First-principles data

Q: What does RPBE give for an As dangling bond (backed by one As, one Ga and one In) near the interface of Al2O3 on As-terminated In0.5Ga0.5As(001) (1.4 Å into the In0.5Ga0.5As from interface 2, the lower As-terminated (001) face of In0.5Ga0.5As against Al2O3, total charge 0, reaction: among the atoms of As-Cl + H2O, a step that breaks As-Cl, Al-O, Al-O and O-H and forms As-O, O-H, O-Al, Al-Cl and Al-O) (remark: one path at one site in one model; a more direct path may be much lower; an end point may not be fully relaxed; more than one step, with one saddle converged; not checked against measurements)?
A: The energy of the activated complex (ref. charge-neutral passivated site alone and free H2O) is 1.93 eV.